crystal & symmetry & system & theory & remark & result \\
\hline
tetragonal GaAlSb2 & P-4m2 & As_Al defect, an ordered alloy & r²SCAN+rVV10 & - & Bader charge of the As atom in charge state +2 -0.34 e; Bader charge of the As atom in charge state +1 -0.23 e; Bader charge of the As atom in charge state 0 -0.14 e \\
zircon-type ZrSiO4 & - & As_i defect & r2SCAN & the guest may have taken a host atom's site & Bader charge of the As atom in charge state +3 1.95 e \\